First-principles data

At the r2SCAN level, an O atom (bonded to 3 In and 1 Ga; 3.85 Å from the defect) at interstitial H (charge -1; as H on metal; nearest metals In at 1.8 Å, In at 2.2 Å, In at 2.5 Å, In at 3.0 Å and In at 3.2 Å) in amorphous In-Ga oxide (In:Ga = 2:1) (remark: such values missed their lab check; a learned potential made the glass; usually not the lowest form at this charge; includes a lasting rearrangement of the glass) shows a C_Q (e²qQ/h) of ¹⁷O of -1.14 MHz and a η_Q of 0.33.
According to r2SCAN, an O atom (bonded to 4 In; 2.29 Å from the defect) at interstitial H (charge -1; as a hydroxyl; nearest metals Zn at 2.2 Å, Zn at 2.3 Å, In at 2.5 Å, In at 2.6 Å and In at 2.7 Å) in a-InGaZnO4 (cooling rate 270 K/ps) (remark: such values missed their lab check; a learned potential made the glass; metals trap two of the electrons, and in HSE06 such forms are almost never as stable as charge +1; includes a lasting rearrangement of the glass) has a C_Q (e²qQ/h) of ¹⁷O of 2.12 MHz and a η_Q of 0.50.
According to HSE06 on r²SCAN geometries, an O atom (bonded to 2 In and 2 Ga; 2.69 Å from the defect) at an O vacancy (charge 0; the missing O was bonded to 1 In and 3 Ga; nearest metals Ga at 1.3 Å, In at 2.2 Å, Ga at 2.4 Å, Ga at 3.0 Å and In at 3.5 Å) in amorphous In-Ga oxide (In:Ga = 1:5) (remark: such values missed their lab check; a learned potential made the glass) has a C_Q (e²qQ/h) of ¹⁷O of -3.73 MHz.
At the HSE06 on r²SCAN geometries level, an O atom (of a hydroxyl; neighbours Zn at 1.94 Å (which has 4 O), Zn at 2.03 Å (3 O), Zn at 2.10 Å (4 O); H at 0.984 Å; 0.98 Å from the defect) at interstitial H (charge -1; as a hydroxyl; nearest metals Zn at 2.6 Å, Zn at 2.6 Å, Zn at 2.6 Å, Zn at 2.7 Å and Zn at 2.7 Å) in amorphous gallium zinc oxide with an atomic Ga:Zn ratio of 2:1 (remark: such values missed their lab check; a learned potential made the glass; metals trap two of the electrons, and in HSE06 such forms are almost never as stable as charge +1; includes a lasting rearrangement of the glass) shows a C_Q (e²qQ/h) of ¹⁷O of -6.00 MHz and a η_Q of 0.28.
At the r2SCAN level, an O atom (bonded to 2 Ga and 1 Zn; 3.07 Å from the defect) (the higher in coupling of 2 such) at an O vacancy holding one H (charge +1; as H on metal; the missing O was bonded to 1 In and 2 Ga; nearest metals Ga at 1.8 Å, In at 2.2 Å, Ga at 2.9 Å, Ga at 3.4 Å and Ga at 3.6 Å) in amorphous phase of In-Ga-Zn-O with 2:3:1 cation stoichiometry (remark: such values missed their lab check; a learned potential made the glass; includes a lasting rearrangement of the glass) shows a C_Q (e²qQ/h) of ¹⁷O of 5.78 MHz and a η_Q of 0.55.
According to LAK on r²SCAN geometries, an O atom (of a hydroxyl; neighbours In at 2.13 Å (which has 6 O), In at 2.18 Å (6 O), In at 2.51 Å (5 O); H at 1.004 Å; 1.0 Å from the defect) at interstitial H (charge -1; as a hydroxyl; nearest metals In at 2.8 Å, In at 2.8 Å, In at 2.9 Å, In at 3.0 Å and In at 3.1 Å) in amorphous phase of In-Ga-Zn-O with 2:1:1 cation stoichiometry (remark: such values missed their lab check; a learned potential made the glass; it may ionize in a larger cell; metals trap two of the electrons, and in HSE06 such forms are almost never as stable as charge +1; includes a lasting rearrangement of the glass) has a C_Q (e²qQ/h) of ¹⁷O of -4.40 MHz and a η_Q of 0.54.
According to r2SCAN, an O atom (bonded to 3 Ga; 3.01 Å from the defect) at interstitial H (charge +1; as a hydroxyl; nearest metals Ga at 2.5 Å, Ga at 2.5 Å, Ga at 2.7 Å, Ga at 3.3 Å and Ga at 3.5 Å) in amorphous indium gallium oxide with an atomic In:Ga ratio of 1:2 (remark: such values missed their lab check; a learned potential made the glass) has a C_Q (e²qQ/h) of ¹⁷O of 6.53 MHz and a η_Q of 0.51.
According to r2SCAN, an O atom (bonded to 2 In and 1 Ga; 3.60 Å from the defect) at an O vacancy (charge 0; the missing O was bonded to 4 In; nearest metals In at 1.9 Å, In at 2.1 Å, In at 2.3 Å, In at 3.0 Å and Ga at 3.2 Å) in amorphous indium gallium oxide with an atomic In:Ga ratio of 3:1 (remark: such values missed their lab check; a learned potential made the glass; it may ionize in a larger cell) has a C_Q (e²qQ/h) of ¹⁷O of 4.36 MHz and a η_Q of 0.84.
At the r2SCAN level, an O atom (bonded to 1 In and 3 Zn; 3.67 Å from the defect) at interstitial H (charge -1; as a hydroxyl; nearest metals In at 2.4 Å, Zn at 2.5 Å, Zn at 2.6 Å, Zn at 2.8 Å and Zn at 2.9 Å) in amorphous indium zinc oxide with an atomic In:Zn ratio of 1:3 (remark: such values missed their lab check; a learned potential made the glass; it may ionize in a larger cell; metals trap two of the electrons, and in HSE06 such forms are almost never as stable as charge +1; includes a lasting rearrangement of the glass) shows a C_Q (e²qQ/h) of ¹⁷O of 2.74 MHz and a η_Q of 0.79.
According to r2SCAN, an O atom (bonded to 1 Ga and 3 Zn; 2.65 Å from the defect) at an O vacancy (charge 0; the missing O was bonded to 2 Ga and 2 Zn; nearest metals Ga at 1.5 Å, Ga at 1.7 Å, Zn at 2.5 Å, Zn at 2.6 Å and Ga at 3.3 Å) in amorphous gallium zinc oxide with an atomic Ga:Zn ratio of 5:1 (remark: such values missed their lab check; a learned potential made the glass) has a C_Q (e²qQ/h) of ¹⁷O of 2.57 MHz and a η_Q of 0.59.
According to LAK on r²SCAN geometries, an O atom (bonded to 1 In, 1 Ga and 2 Zn; 2.92 Å from the defect) at interstitial H (charge -1; as H on metal; nearest metals Zn at 1.7 Å, In at 1.8 Å, Ga at 2.8 Å, In at 3.2 Å and Zn at 3.2 Å) in amorphous phase of In-Ga-Zn-O with 1:3:2 cation stoichiometry (remark: such values missed their lab check; a learned potential made the glass; the structure isn't a minimum in HSE06; usually not the lowest form at this charge) has a C_Q (e²qQ/h) of ¹⁷O of -3.40 MHz.
At the r2SCAN level, an O atom (bonded to 2 In and 2 Ga at 1.88 to 2.36 Å) in amorphous phase of In-Ga-Zn-O with 2:2:1 cation stoichiometry (defect-free, quenched sample 6) (remark: such values missed their lab check; a learned potential made the glass) shows a C_Q (e²qQ/h) of ¹⁷O of -4.00 MHz and a η_Q of 0.68.
At the r²SCAN with semicore states level, an O atom (bonded to 3 Ga at 1.86 to 1.92 Å) in amorphous phase of In-Ga-Zn-O with 1:4:1 cation stoichiometry (defect-free, quenched sample 2) (remark: such values missed their lab check; a learned potential made the glass) shows a C_Q (e²qQ/h) of ¹⁷O of 5.59 MHz.
According to r2SCAN, an O atom (bonded to 3 In and 1 Zn; 3.55 Å from the defect) at interstitial H (charge -1; as a hydroxyl; nearest metals Zn at 2.2 Å, Zn at 2.4 Å, Zn at 2.4 Å, Ga at 2.6 Å and In at 2.9 Å) in amorphous In-Ga-Zn oxide (In:Ga:Zn = 1:1:4) (remark: such values missed their lab check; a learned potential made the glass; it may ionize in a larger cell; metals trap two of the electrons, and in HSE06 such forms are almost never as stable as charge +1) has a C_Q (e²qQ/h) of ¹⁷O of 4.18 MHz and a η_Q of 0.29.
According to HSE06 on r²SCAN geometries, an O atom (neighbours Ga at 1.87 Å (which has 5 O), In at 2.10 Å (6 O), In at 2.10 Å (5 O); 2.39 Å from the defect) at an O vacancy (charge +2; the missing O was bonded to 3 In and 1 Zn; nearest metals In at 2.4 Å, In at 2.4 Å, In at 2.5 Å, Zn at 2.5 Å and Zn at 3.2 Å) in amorphous In-Ga-Zn oxide (In:Ga:Zn = 4:1:1) (remark: such values missed their lab check; a learned potential made the glass; the sign means little, as η is near 1) has a C_Q (e²qQ/h) of ¹⁷O of 4.73 MHz and a η_Q of 0.84.
At the LAK on r²SCAN geometries level, an O atom (bonded to 4 Ga; 2.97 Å from the defect) at an O vacancy (charge +2; the missing O was bonded to 3 Ga; nearest metals Ga at 2.3 Å, Ga at 2.4 Å, Ga at 2.7 Å, Ga at 3.0 Å and Ga at 3.3 Å) in amorphous Ga2O3 (remark: such values missed their lab check; a learned potential made the glass; the sign means little, as η is near 1) shows a C_Q (e²qQ/h) of ¹⁷O of 3.66 MHz.